DFT results

formula	space group	system	observed	method	remark	result
Sb₂Se₃ (antimony triselenide)	-	V_Sb⁰ (3-fold site) in a sheet, 30-atom supercell	-	DFT (PBE)	doubtful	work function 5.26 eV
hexagonal gadolinia	P3̄m1	(0001) slab, t_film = 5.8 Å	-	DFT (PBEsol)	-	nearest-neighbor distance averaged over all atoms 2.303 angstrom; height difference between the highest and lowest nuclei in the film 4.172 angstrom; closest atom–atom distance 2.232 angstrom
cubic ThB₆ (thorium hexaboride)	Pm3̄m	(311) slab, t_film = 6.2 Å	ThB6 (Pm-3m): work function 2.92 eV (Richardson plot, thermionic emission)	r2SCAN meta-GGA	-	work function 4.29 eV
orthorhombic PbMg	Pmma	(001) slab, t_film = 16.0 Å	-	DFT (PBEsol)	-	surface formation energy 0.48 J m-2
trigonal WSTe	P3̄m1	free-standing 2D crystal, 2-layer stack	-	PBE+D3(BJ)	-	EA 3.10 eV
monoclinic Mg₂BaN₂	P2/m	(110) slab, t_film = 10.7 Å	-	r2SCAN+D4	doubtful: the cells may differ in a second way, such as a distortion that only some of them made, so their differences needn't come from the stated change	work function 2.36 eV
tetragonal Sc₂YN₃	I4/mmm	O_N (next to 5 Sc and 1 Y), 1/15 substitution	-	r2SCAN meta-GGA	-	calculated largest energy gap near the Fermi level 0.462 eV; calculated electronic gap between occupied and empty levels 0.000 eV
orthorhombic AlInP₂	Pmc2₁	(110) slab, t_film = 10.4 Å	-	rVV10	-	EA 4.13 eV
NiPd	-	slab cut parallel to the (110) plane, ~9 Å thick ({100} of the parent cubic lattice), outermost Pd replaced by Cu	-	DFT (PBEsol)	-	magnetic moment per atom 0.41 Bohr magnetons per atom
W4Se7Te	Cm	neutral W vacancy (site 4 of 4), 24-atom cell, from the pure elements	-	PBE+D3(BJ)	-	defect formation energy 3.75 eV
monoclinic SnGeSe₄	P2/m	Se_Ge⁰, biaxially strained by +1.5% in the (100) plane ({0001} in hexagonal notation), cell of 24 atoms	-	PBE+D3(BJ)	-	D(E) averaged from about 0.4 eV below to about 0.4 eV above EF 0.212 states/eV per atom
monoclinic TeSe	C2	-	-	DFT (PBE)	-	volume 31.4 Å³ per atom